DFT results

Cs2KOCl in P4/mmm was studied in GGA-PBEsol, where its Debye temperature (elastic) equals 172.7 K.

AlCuHfNi in F-43m was studied in GGA-PBEsol, where its Debye temperature (elastic) equals 331.2 K.

MgSn2Y in P4/mmm was studied in HISS, where its Debye temperature (elastic) equals 232.3 K.

Within PET-OMAD-S (machine-learned potential), hcp Pb in P63/mmc (started as C2/m) is found to have a Debye temperature (elastic) of 88.37 K. Experimentally, Pb (phase not stated) has a Debye temperature of 105 K (from elastic constants, T to 0 K).

OsPd5 in Cmmm was studied in HSE, where its Debye temperature (elastic) equals 352.3 K.

Within HSE, Al4CuGaO8 in R3m is found to have a Debye temperature (elastic) of 705.0 K.

InTaZr2 in P4/mmm was studied in HSE, where its Debye temperature (elastic) equals 260.3 K.

C6CrTa2Ti2V in C2 was studied in PET-OMat-S (machine-learned potential), where its Debye temperature (elastic) equals 685.5 K.